Simulation summary

r2SCAN gives rhombohedral Ag2Pd15La2 (R-3m) a density of 10.53 g/cm³, an energy above the lowest-energy combination of other phases of 15 meV atom⁻¹, an energy of cohesion of 4.33 eV/atom and a density of states at the Fermi level of 0.99 per eV per atom.